Computed values

Co2GePd2Si3 in #6 by GGA-PBE → mean interatomic distance between palladium and its 10 nearest neighbouring atoms 2.621 Å